At the r²SCAN+rVV10 level, a 4-atom Al cluster on TiN(111) terminated by a complete F layer at the positions of the next N layer (lowest flat-lying form) (remark: an idealized termination) shows a smallest Al-Al separation within the cluster of 2.54 Å, a min. distance to a surface fluorine atom of 3.41 Å, a net Bader charge of the cluster of 0.13 e, a net Hirshfeld spin moment of the cluster of 2.0 Bohr magnetons and a metal–support adhesion energy of the whole cluster, with the free cluster held in its adsorbed shape (positive if bound) of 0.43 eV.